DFT results

At the r2SCAN on r2SCAN+rVV10 geometries level, an F atom (bonded to B; one of 3 alike) of gaseous boron trifluoride (BF3) (isolated molecule) shows a Bader charge on F in the ground state of -0.82 e and a final-state Bader charge of F, including the core-hole charge of 0.03 e.
According to r2SCAN-D4//PBE0-D3(BJ), the gas-phase reaction [Hf(iPr)4]2 → 2 Hf(iPr)4 (remark: not checked against measurements; the dimer is a loose pair) has a dissociation enthalpy ΔH at 298 K of 24.3 kJ/mol.
At the r2SCAN-D4//ωB97X-D3(BJ) level, gaseous AlF3(py) (name: trifluoro(pyridine)aluminium) (remark: not checked against measurements) shows an IE_v of 10.71 eV, an adiabatic ionization energy of 10.51 eV, an EA (vertical) of 0.74 eV, an EA_adiab of 1.24 eV and a vertical photodetachment energy of the anion of 1.52 eV.
According to transition-state theory on ωB97M-V//r2SCAN+rVV10, the etch step (*O)2SiF2 + HF(g) + HF(g) → (*O)SiF3 + *OH + HF(g) (HF breaking the Si-O back bond, with a second HF as the proton's relay; once the site has reacted with 1 HF) on OH-terminated a-SiO2, 4.1 OH/nm² (at a site where one Si atom starts bonded to F at 1.57, F at 1.57, O at 1.61, O at 1.61 Å, 1.45 nm² cell) (remark: r2SCAN+rVV10 missed its lab check on barriers; one patch of a glass that a learned potential made; one site of one small amorphous model; the surface is metastable, as it has a lower form) has a log10 of the kinetic constant in s⁻¹ for the adsorbed molecule passing over the barrier at 25 °C of -9.9, a log10 of the kinetic constant in s⁻¹ for the adsorbed molecule passing over the barrier at 250 °C of -0.7 and a log10 of the kinetic constant in s⁻¹ for the adsorbed molecule passing over the barrier at 600 °C of 4.1.